First-principles data

C-doped AlN (P63mc, 6.25% of Al sites substituted, 3.0×10²¹ cm⁻³), neutral dopants in periodic images, cell of undoped host at r2SCAN, Cs, no SOC
functional: r²SCAN
remark: not checked against measurements
calculated mean energy of the majority-spin C p level in the gap (above the valence band edge): 2.88 eV
calculated bottom of the majority-spin C p level in the gap (above the valence band edge): 2.73 eV
calculated top of the majority-spin C p level in the gap (above the valence band edge): 2.98 eV
filling of the majority-spin C p level in the gap: 100 %
share on C of the majority-spin C p level in the gap: 48 %